Calculations on V3B2 on top of GaN (000-1) with r2SCAN meta-GGA yield an interface energy per unit area of 2.02 J m-2.